Calculated properties

Calculations on an Y atom occupying a Ge lattice site (YGe) in rutile germanium dioxide (P42/mnm) (most favourable atomic arrangement for each defect charge) with DD-r²SCAN (remark: not checked against measurements) yield a (0/+) donor level above the valence band of 0.76 eV, a shift per unit pressure of the (+1/0) defect level measured from the valence band edge, ET − EV of -5 meV/GPa and a ∂(E_CBM − ε(+1/0))/∂P of 58 meV/GPa.
With transition-state theory on r²SCAN+rVV10, we obtain for the reaction [C4H9S]* + Mo(cht)(CO)3 → [C4H9S]Mo(cht)(CO)2* + CO (Mo(cht)(CO)3 = tricarbonyl(cycloheptatriene)molybdenum) at a full inhibitor layer of butanethiol (bound by BuSH → C4H9S* + ½ H2; 5.9 per nm²), less one molecule per cell, on clean Mo(110) surface (lateral cell area 1.54 nm², under 10 Pa of gas) (remark: not checked against measurements; a structure isn't fully relaxed; from a constrained structure, not a true saddle; with estimated vibrations) a lg(A/s⁻¹) for the forward reaction of the adsorbed reactant, T = 250 °C of 10.3 and a decadic logarithm of the rate coefficient in s⁻¹ for reaction out of the adsorbed state at 250 °C of -33.4.
Calculations on the gas-phase reaction Si(OMe)4 + H2S → Si(OMe)3(SH) + MeOH with transition-state theory on CCSD(T)//PBE0-D3(BJ) (remark: not checked against measurements; the barrier from the reactants' complex may be much higher) yield a common logarithm of the pseudo-unimolecular rate constant in s⁻¹ at 200 °C with the co-reactant at 100 Pa of -13.1, a common logarithm of the pseudo-unimolecular rate constant in s⁻¹ at 300 °C with the co-reactant at 100 Pa of -10.4 and a common logarithm of the pseudo-unimolecular rate constant in s⁻¹ at 400 °C with the co-reactant at 100 Pa of -8.5.
With ωB97M(2)//PBE0-D3(BJ), we obtain for gaseous ReCl3 (remark: a ground state's spin is unsure) an E(triplet) − E(quintet) of 7.4 kJ/mol and an energy of the broken-symmetry singlet relative to the quintet of 40.5 kJ/mol.
With rev-vdW-DF2, we obtain for CH4* dissociation to CH3* + H* on the NiSi(111) surface exposing both Ni and Si (remark: not checked against measurements) a surface reaction energy ΔE, each adsorbate in its own cell of -0.91 eV.
Calculations on an O atom (bonded to 4 In; 2.92 Å from the defect) at an O vacancy holding one H (charge +1; as H on metal; the missing O was bonded to 3 In; nearest metals In at 2.1 Å, In at 2.3 Å, In at 3.1 Å, In at 3.7 Å and In at 3.9 Å) in glassy In2O3 with r²SCAN (remark: not checked against measurements; a learned potential made the glass; includes a lasting rearrangement of the glass; without the cell's charged background, about 0.2 eV higher per unit of positive charge; with the core hole its sign may differ) yield an initial-state chemical shift of the O 1s binding energy from its mean in the defect-free film of 0.49 eV and an O 1s binding energy shift without final-state effects, relative to the same atom in the absence of the defect of -0.08 eV.
Calculations on Ru80Si20 as a non-crystalline solid (melt-quench model, fixed atomic positions) with PBEsol + Kubo-Greenwood (remark: the same calculation in r2SCAN missed its lab check on glasses; a learned potential made the glass) yield a ρ0 of 125 μΩ-cm.
With r²SCAN, we obtain for an In atom (neighbours O at 2.06, 2.12, 2.15, 2.18 and 2.57 Å; nearest metal Ga at 3.08 Å; 2.17 Å from the defect) at an O vacancy (charge +1; the missing O was bonded to 3 In; nearest metals In at 1.9 Å, In at 2.2 Å, In at 2.3 Å, Ga at 3.0 Å and Zn at 3.1 Å) in a-In–Ga–Zn–O with cation ratio In:Ga:Zn = 4:2:3 (remark: not checked against measurements; a learned potential made the glass; it may ionize in a larger cell; this method's Ga and In couplings were 30 to 70% too small in two measured radicals; the isotropic part lacks core polarization; this form is never the stable one in HSE06) an isotropic part of the ¹¹⁵In hyperfine tensor of 652 MHz, a ¹¹⁵In HFCC (smallest-magnitude principal component) of 632 MHz, an intermediate-magnitude principal value of the ¹¹⁵In hyperfine tensor of 633 MHz and a ¹¹⁵In HFCC (largest-magnitude principal component) of 691 MHz.
With r²SCAN, we obtain for In2O3 (space group Ia-3) with 6.25% of the In atoms replaced by Ge (1.9×10²¹ cm⁻³) (periodic supercell, dopant charge state q = 0, site next to 6 O, undoped r2SCAN cell parameters, site point group -3, SOC not included) (remark: the same calculation in HSE06 missed its lab check; another form is close in energy, and other methods may prefer it) an εF − εv of 3.205 eV, an optical band gap widening of 1.582 eV, an electron Drude effective mass of 0.465 mₑ and an intraband plasma frequency of 2.38 eV.
With LAK + defect scattering theory, we obtain for Pt on Si's site in Pt2Si (I4/mmm) (remark: not checked against measurements; spin-orbit coupling would change it) an isotropic average of the dilute-limit defect resistivity per at.% of 22.0 μΩ cm per at.%.
Calculations on the gas-phase reaction B(nPr)3 → B(nPr)2 + nPr with PBE0-D3(BJ) yield a d_reactant(B-C), leaving ligand of 1.575 angstrom, a total Wiberg-Mayer bond order to the leaving ligand of 1.01, a relaxed force constant of the breaking bond of 352 N/m, a total Bader charge of the departing ligand in the reactant complex of -0.66 e and an electronic dissociation energy with fragments kept at their geometries in the reactant of 470 kJ/mol.
Calculations on the gas-phase reaction Ge(NH2)(NMe2)3 → Ge(NMe2)3 + NH2 with a collision-limit estimate on r²SCAN-D4//PBE0-D3(BJ) (remark: not checked against measurements) yield a log10(k∞,max/s⁻¹) at 200 °C of -16.4, a log10(k∞,max/s⁻¹) at 300 °C of -10.3 and a log10(k∞,max/s⁻¹) at 400 °C of -6.0.